Calculated properties

Within HSE06 hybrid DFT, W on Ga's site in beta-Ga2O3 [C2/m] (charge 0, spin 3/2, on the Ga site with 6 O at a mean 2.00 Å, about Cs symmetry, nucleus: Ga with 4 O at 1.83 to 1.87 Å, 3.43 Å from the atom with the most spin, mean of 2 alike) is found to have a ⁶⁹Ga quadrupole coupling constant of 15.2 MHz, an asymmetry parameter η of 0.64, a net unpaired spin inside the atomic Voronoi polyhedron of 0.004 electrons, an integrated s spin density inside the atomic PAW sphere of 0.002 electrons and a p-projected spin magnetization within the atom's PAW sphere of 0.002 electrons.